{"compound": "θ-CuGa₂", "system": "(001) surface plane, 11.5-Å-thick slab", "method": "PBEsol", "remark": "doubtful", "work function φ [eV]": 4.75}
{"compound": "monoclinic potassium silver cadmium sulfide (KAgCdS₂)", "space_group": "P2/c", "system": "neutral Ag-on-Cd antisite (Ag(Cd)), 30-atom simulation cell, with respect to the elemental phases", "method": "PBEsol", "ΔEf [eV]": 1.54}
{"compound": "La2LuScO6", "space_group": "P-6m2", "system": "(11-20) surface, 7.5 Å film", "method": "HSE06", "calculated band-gap energy [eV]": 4.13}
{"compound": "tetragonal Pt₄NiPd₃Au₄Ga₄", "space_group": "I4mm", "method": "r2SCAN", "atomic volume [Å3/atom]": 15.1}
{"compound": "orthorhombic Ca₂Zn₇In intermetallic", "space_group": "C222", "system": "substitutional Cd on the Zn site (Cd(Zn)) (site 3 of 5), sublattice concentration 1/21", "method": "PET-MAD-S 1.6 (machine-learned potential)", "energy of substitution [eV]": -0.01}
{"compound": "L12 TiPd3", "space_group": "Pm-3m", "system": "Na substituting for Ti, 25% Na", "method": "PBEsol", "remark": "doubtful: the average over energy may be far from the value at the Fermi level itself, and can even change the other way", "DOS near EF (about ±0.4 eV) [states/eV per atom]": 0.662}
{"compound": "Au₃Cu intermetallic", "system": "slab model of the (0001) surface, film thickness ca. 12 Å, {0001} surface in the underlying hexagonal setting, Zn substitution at the outermost Au positions", "method": "PBEsol", "remark": "doubtful", "DOS near EF (about ±0.2 eV) [states/eV per atom]": 0.348}
{"compound": "Zr2TiN", "space_group": "P63/mmc", "system": "(11-20) surface, 6.3 Å film", "method": "HISS", "work function φ [eV]": 3.00}